Simulation summary

r2SCAN+D3(BJ) run on Sr4TeSe3 (R-3m) finished: hole effective mass mh* harmonically averaged over directions = 0.566 m_0
PBEsol run on Sc3In2Al2N7 (R-3m) finished: hole effective mass mh* harmonically averaged over directions = 0.571 m_0, GH = 139.7 GPa, isotropic Young's modulus in the Voigt–Reuss–Hill (VRH) scheme = 344.0 GPa, elastic constant C11 = 410.2 GPa, elastic constant C12 = 127.3 GPa